ScGaN2 [R-3m], +2.4% uniaxial strain along [11-20]
functional: MACE-MPA-0 (machine-learned potential)
mean atomic volume: 10.7 Å³/atom